First-principles data

Ni₃GeSe₄ (#121) / vdW-DF-cx / calculated Eg 0.00 eV
K₂PbCr₂O₈ (#166), neutral Pb self-interstitial (Pbᵢ), 26-atom cell / DFT-HSE06 (remark: doubtful) / calculated width of the largest electronic gap close to EF 1.305 eV
Sn₂BiTaO₆ (#146), Hf replacing Ta (Hf_Ta), 1 in 4 / DFT-HSE06 / calculated width of the largest electronic gap close to EF 2.713 eV / calculated occupied-unoccupied gap 0.000 eV
B₄P₂AsSb (#115), neutral P vacancy defect (Vac_P), 32-atom cell / DFT-PBEsol (remark: doubtful: the cell, or its vacuum, may be too small for this result) / calculated width of the largest electronic gap close to EF 0.704 eV
MoSi (#129), neutral Mo vacancy defect (Vac_Mo), 32-atom cell, Mo-rich / DFT-HSE06 (remark: doubtful: it includes the strain energy of another functional's geometry) / E_f 3.80 eV
ZrTiN(100) (#59), 9.5 Å film / DFT (LDA) / mean density of states in a window of roughly ±0.2 eV centred on EF 0.839 states/eV per atom
La₂Pd₄Zn₃Hg (#21) / MACE-MPA-0 (machine-learned potential) / Voigt–Reuss–Hill shear modulus 16.48 GPa / Young's modulus (Voigt–Reuss–Hill average) 46.10 GPa / highest Γ-point phonon frequency of the simulation cell 185.8 cm⁻¹ / enthalpy of mixing ΔH_mix from the I4/mmm end members LaPd₂Zn₂ and LaPd₂Hg₂ 5.660 meV per atom / ν_VRH 0.399 / longitudinal wave velocity of the polycrystalline aggregate 3.315 km/s
Ga3AlP3As (Pmm2), Pb substituting for Al, 1 in 4 / SevenNet-l3i5 (machine-learned potential) / substitution energy 1.78 eV